{"formula": "CrSBr", "sg": "Pmmn", "xc": "r²SCAN+rVV10", "first moment of the normalized chromium partial phonon density of states [cm^-1]": 236, "first moment of the normalized sulfur partial phonon density of states [cm^-1]": 281, "first moment of the normalized bromine partial phonon density of states [cm^-1]": 120}
{"formula": "BaCu2SnS4", "sg": "P3_121", "case": "electrons as charge carriers", "xc": "HSE06 with spin–orbit coupling", "300 K Seebeck coefficient when doped to 1e+18 carriers per cubic centimeter [μV/K]": -299, "300 K Seebeck coefficient when doped to 1e+19 carriers per cubic centimeter [μV/K]": -126, "300 K Seebeck coefficient when doped to 1e+20 carriers per cubic centimeter [μV/K]": -34}